DFT results

Q: What does PET-OMat-S (machine-learned potential) give for a neutral Ge antisite on the Si site (Ge(Si)) (site 2 of 2) in ordered Sn0.2Ge0.6Si0.2 in Cm (30-atom cell, from the pure elements)?
A: The ΔE_f is -0.2 eV.